Calculations on ordered Cs₁.₅K₀.₅Pb₂O₃ (space group R3) with PBEsol yield a volume of 25.3 Å³/atom. With vdW-DF-C09, we obtain for Au3 Li1 Y4 (space group P4/mmm) a volume of 22.4 Å³/atom. Calculations on Ag2 Ba2 S2 Se1 (space group C2/m) (+1.5% biaxial strain in the (001) plane) with SevenNet-l3i5 (machine-learned potential) yield a volume of 29.5 Å³/atom. With PET-OMat-S (machine-learned potential), we obtain for As1 Au2 O8 P1 (space group C2) (+2.4% uniaxial strain along [010]) (remark: doubtful: it relaxed to a cell whose proportions differ from the given one's by over 8%) a volume of 16.1 Å³/atom. Calculations on ordered LiMg₀.₅Zn₀.₅As (space group P4̄m2) with r2SCAN yield a volume of 18.3 Å³/atom. Calculations on C3 Ge1 Pb1 Si2 Sn1 (space group Cm) with HSE06 yield a volume of 15.7 Å³/atom. With r2SCAN, we obtain for MoW2N6 (space group C222) a volume of 20.7 Å³/atom. Calculations on La1 Pd1 Si1 (space group I4₁md) (+0.75% uniaxial strain along [110]) with OFR2 yield a volume of 21.9 Å³/atom.